DFT results

crystal  functional  remark  thermochemical threshold energy at 0 K [eV]
the gas-phase dissociative electron attachment e⁻ + SiMe2(NEt2) → SiMe2 + NEt2⁻  r2SCAN-D4//ωB97X-D3(BJ)  not checked against measurements  2.33
gas-phase ion-pair formation e⁻ + HfCpCl3 → HfCpCl2⁺ + Cl⁻ + e⁻  ωB97M-V//ωB97X-D3(BJ)  not checked against measurements  8.19
the gas-phase dissociative electron attachment e⁻ + ZnCl(NH2) → Zn(NH2)⁻ + Cl  B2GP-PLYP-D3(BJ)//ωB97X-D3(BJ)  not checked against measurements  3.36
the gas-phase dissociative electron attachment e⁻ + ReOBr → ReO + Br⁻  ωB97M-V//ωB97X-D3(BJ)  not checked against measurements; a ground state's spin is unsure; lacks the spin-orbit correction  0.61